Simulation summary

Q: What does HSE06 give for the lanthanum scandium aluminum oxide La2ScAlO6 (P4/mmm, no. 123)?
A: The theoretical electronic band gap is 4.36 eV.

Task: estimate the PW91 result for YScCoNi (Pmc21).
Answer: theoretical electronic band gap 0.00 eV

Task: estimate the LDA result for the tantalum tungsten molybdenum sulfide TaW2MoS8 (Pmm2, no. 25) (-1% uniaxial strain parallel to [100]).
Answer: theoretical electronic band gap 0.00 eV

Q: What does PBEsol give for the hafnium tin sulfide Hf3SnS8 (I-42m, no. 121)?
A: The theoretical electronic band gap is 0.96 eV.